Ho1 Na2 S4 Sb1 in P2/m by r2SCAN meta-GGA -> E<sub>form</sub> -1.45 eV per atom
Rb3GdI4Br2 in C2 by r²SCAN+rVV10 -> E<sub>form</sub> -1.76 eV per atom
Ba1 O14 Sr4 U3 in Cmce by r2SCAN meta-GGA -> E<sub>form</sub> -3.42 eV per atom
Ca2La2CuTi3O12 in P4/mmm by r²SCAN+U -> E<sub>form</sub> -3.23 eV per atom
Hg1 I6 K2 U1 in R3 by r²SCAN+U -> E<sub>form</sub> -1.20 eV per atom
Ba2CuAmO6 in I4/mmm by r2SCAN meta-GGA -> E<sub>form</sub> -2.36 eV per atom
Cs1 F6 K1 Tc1 in P-31c by r2SCAN meta-GGA -> E<sub>form</sub> -2.83 eV per atom
Ge4 La1 Pd2 Sr1 in Amm2 by r2SCAN meta-GGA -> E<sub>form</sub> -0.77 eV per atom
Fr3AuCl2 in Immm by r²SCAN+rVV10 -> E<sub>form</sub> -1.53 eV per atom
C<sub>8</sub>H<sub>20</sub>Br<sub>2</sub>CoO<sub>6</sub> in P-1 by r²SCAN+rVV10 -> E<sub>form</sub> -0.49 eV per atom
Ga3 La10 Te3 in P-62m by r2SCAN meta-GGA -> E<sub>form</sub> -0.91 eV per atom
Cu1 Mg1 Sr6 in Amm2 by r2SCAN meta-GGA -> E<sub>form</sub> 0.04 eV per atom
Cu1 Hf1 In1 Se1 Te2 in Cmcm by r²SCAN+rVV10 -> E<sub>form</sub> -0.69 eV per atom
B5 Br1 Ca2 O9 in Pnn2 by r2SCAN meta-GGA -> E<sub>form</sub> -2.81 eV per atom
LaPtAuSn2 in P21/m by r2SCAN meta-GGA -> E<sub>form</sub> -0.87 eV per atom
Ca1 Ge1 Sn2 in P4/mmm by r2SCAN meta-GGA -> E<sub>form</sub> -0.27 eV per atom
Au2 Ba3 Pt7 in R-3m by r2SCAN meta-GGA -> E<sub>form</sub> -0.72 eV per atom
Ag1 F6 Lu1 Rb2 in Fm-3m by r2SCAN meta-GGA -> E<sub>form</sub> -3.17 eV per atom
Bi2 Rh3 Sn1 in Cmcm by r2SCAN meta-GGA -> E<sub>form</sub> -0.29 eV per atom
ordered Hf<sub>0.5</sub>Zr<sub>2.5</sub>Ru<sub>2</sub> in P4/mmm by r2SCAN meta-GGA -> E<sub>form</sub> -0.56 eV per atom
Ge3 Pt1 Sr3 in C2/m by r2SCAN meta-GGA -> E<sub>form</sub> -0.78 eV per atom
Y2CuAu3Al4 in P-4m2 by r2SCAN meta-GGA -> E<sub>form</sub> -0.71 eV per atom
C<sub>12</sub>H<sub>10</sub>BiBr<sub>3</sub>N<sub>2</sub> in P-1 by r²SCAN+rVV10 -> E<sub>form</sub> -0.11 eV per atom
As4 Hf2 Ni1 Pd3 Zr1 in Pm by r2SCAN meta-GGA -> E<sub>form</sub> -0.85 eV per atom